First-principles data

* Sb₃N₅ in #63: DFT-PBEsol volume 13.7 Å³/atom